Compound, Case, Functional, Remark, Result
Ge dangling bond backed by two Si and one Ge near the interface of SiO2 on relaxed Si0.75Ge0.25(001), 1.4 Å from interface 1 on the Si0.75Ge0.25 side, TASK, one site in one model; one charge is only metastable; the same calculation in HSE06 failed its lab check on Si and SiC, transition level above valence band of Si0.75Ge0.25 (+1/0) -0.13 eV
Si vacancy near the interface of pseudomorphic Si0.75Ge0.25 on Si(001), "7.5 Å into Si from interface 1, 4-fold Si-coordinated site", HSE06, one site in one model; this method missed its lab check, transition level above valence band of Si0.75Ge0.25 (0/-1) 0.48 eV; transition level below conduction band of Si0.75Ge0.25 (0/-1) 0.44 eV; transition level above valence band of Si (0/-1) 0.74 eV; transition level below conduction band of Si (0/-1) 0.39 eV; transition level above valence band of Si0.75Ge0.25 (-1/-2) 0.62 eV; transition level below conduction band of Si0.75Ge0.25 (-1/-2) 0.30 eV
an O vacancy near the interface of HfO2/SiO2 on Si0.75Ge0.25(001) strained to Si, "2.2 Å into the amorphous SiO2 from interface 1, the upper (001) face of Si0.75Ge0.25 against SiO2, at a site bonded to 2 Si", HISS, one site in one model; one charge is only metastable; not converged with the cell's size; the same calculation in HSE06 missed its lab check, transition level above valence band of Si0.75Ge0.25 (+2/+1) -1.01 eV; transition level above valence band of Si0.75Ge0.25 (+1/0) -1.07 eV